Formula  Symmetry  System  Functional  Remark  Result
Ta3MoWC5  Imm2  -  PBEsol  -  DOS within ~0.4 eV of EF 0.413 states/eV per atom
RuNi  R-3m  neutral Ni-on-Ru antisite, 32-atom cell  vdW-DF-cx  -  DOS within ~0.4 eV of EF 1.504 states/eV per atom
CoNiSi4  R-3m  -  PBE  -  DOS within ~0.4 eV of EF 0.206 states/eV per atom
SnSi  I-4m2  -  PBEsol  -  DOS within ~0.4 eV of EF 0.425 states/eV per atom
TiFeS2  P-3m1  -  RPBE  doubtful  DOS within ~0.4 eV of EF 0.753 states/eV per atom; spin polarization near the Fermi level -57.55 %; maximum spin magnetic moment on a single atom 2.746 Bohr magnetons
PdTeSe  P3m1  I substituting for Se (I(Se)), on 1 of 9 sublattice sites  vdW-DF-cx  -  DOS within ~0.4 eV of EF 0.451 states/eV per atom
CSi2  C2/m  As substituting for Si (next to 1 C), 6.25% As  PBE  -  DOS within ~0.4 eV of EF 0.194 states/eV per atom
Hf5CN4  R-3m  O substituting for N (O(N)) (site 1 of 2), doped with 8.33% oxygen  r²SCAN  -  DOS within ~0.4 eV of EF 0.267 states/eV per atom
(11-20)-oriented PdSe surface  P6_3/mmc  t_film = 5.7 Å  LDA  -  DOS within ~0.4 eV of EF 0.586 states/eV per atom
Sn3SiGe4  P-43m  P substituting for Ge (P(Ge)), doped with 12.5% phosphorus  r²SCAN  -  DOS within ~0.4 eV of EF 0.167 states/eV per atom
Lu3Pt3In2Sn  Amm2  -  PBE  -  DOS within ~0.4 eV of EF 0.460 states/eV per atom
InGaSb2  Cm  (11-20) biaxial strain ε = +2% (a {110} plane of the underlying cubic structure)  PBE+D4  -  DOS within ~0.4 eV of EF 0.055 states/eV per atom
YAgMg  P-62m  -  PBEsol  -  DOS within ~0.4 eV of EF 0.861 states/eV per atom
HfTiN2  P2/m  -  PBE  -  DOS within ~0.4 eV of EF 0.379 states/eV per atom
C2P2Te  -  nanosheet  r²SCAN  -  DOS within ~0.4 eV of EF 0.197 states/eV per atom
ZrTi3Si8  Cm  neutral Ti vacancy (V(Ti)) (site 1 of 2), 24-atom host supercell  PBEsol  -  DOS within ~0.4 eV of EF 0.309 states/eV per atom
La2AuAgAl6  Cmm2  Pb substituting for Al (next to 1 Ag and 4 Al), 1 in 18  RPBE  -  DOS within ~0.4 eV of EF 0.274 states/eV per atom
Ta8B3C  P422  -  r²SCAN  -  DOS within ~0.4 eV of EF 0.417 states/eV per atom
SnO  -  F substituting for O (F(O)) in a sheet, doped with 5.56% fluorine  PBE  -  DOS within ~0.4 eV of EF 0.161 states/eV per atom
Mo3GeSi5  Fmm2  As substituting for Si (next to 3 Ge, 5 Mo and 2 Si), 1 in 15  r²SCAN  -  DOS within ~0.4 eV of EF 0.153 states/eV per atom
Ge3Si11C2  Cm  -  PBEsol  -  DOS within ~0.4 eV of EF 0.125 states/eV per atom
Ge3Si3C2  P3m1  neutral C vacancy (next to 3 Ge and 1 Si), 32-atom cell  r²SCAN  -  DOS within ~0.4 eV of EF 0.136 states/eV per atom
Ti3Nb3Al2C4  P3m1  -  WC  -  DOS within ~0.4 eV of EF 0.349 states/eV per atom
Ru  Fm-3m  -  r²SCAN  -  DOS within ~0.4 eV of EF 1.047 states/eV per atom